We ran RPA+rSE@PBEsol//r2SCAN+rVV10 on HF/Si(111):H, with each top-layer Si bonded to a single H (molecular adsorption, coverage 0.87 nm⁻²) (remark: not checked against measurements) and found that its E_slab+ads − E_slab − E_ads,free is -0.12 eV. When OH adsorbed on Si0.5Ge0.5(100), with OH on each dimer's Si and H on its Ge, on alternate sides of the row (coverage 0.82 per nm², intact) is calculated with ωB97M-V//r2SCAN+rVV10 (remark: not checked against measurements; one random arrangement of the alloy; a bond of the surface opens), the E_slab+ads − E_slab − E_ads,free is -3.12 eV.